{"compound": "TaSnS3Se", "space_group": "P3m1", "system": "N substituting for S (site 2 of 3), 1 in 12", "method": "rev-vdW-DF2", "remark": "doubtful: it includes the strain energy of another functional's geometry", "substitution energy [eV]": 2.3}
{"compound": "Ti3Al", "space_group": "P63/mmc", "system": "Sb substituting for Ti, 1 in 18", "method": "vdW-DF-cx", "remark": "doubtful: it includes the strain energy of another functional's geometry", "substitution energy [eV]": -0.1}
{"compound": "orthorhombic AgCNS", "system": "Ge at the S position, substitution level 1/8", "method": "LDA", "remark": "doubtful: it includes the strain energy of another functional's geometry", "substitution energy [eV]": 1.9}
{"compound": "ZrTiPd", "space_group": "P4/nmm", "system": "W substituting for Zr, 1 in 8", "method": "PET-MAD-S 1.6 (machine-learned potential)", "substitution energy [eV]": 1.4}
{"compound": "tetragonal ordered Ta₀.₆₂₅Nb₀.₃₇₅C", "space_group": "P4/mmm", "system": "Hf at the Ta position (site 2 of 2), substitution level 1/10", "method": "HSE06", "substitution energy [eV]": -0.7}
{"compound": "rhombohedral AsCdSbSn", "space_group": "R3m", "system": "In at the Cd position, substitution level 1/7", "method": "r2SCAN+SOC", "remark": "doubtful", "substitution energy [eV]": 0.0}
{"compound": "Co2HfSi2", "space_group": "I4/mmm", "system": "Li substituting for Hf, 1 in 5", "method": "PET-OMAD-S (machine-learned potential)", "substitution energy [eV]": 2.2}
{"compound": "tetragonal FePTa₄", "space_group": "P4/mcc", "system": "Nb at the Ta position, substitution level 1/16", "method": "TM", "remark": "doubtful: it includes the strain energy of another functional's geometry", "substitution energy [eV]": 0.0}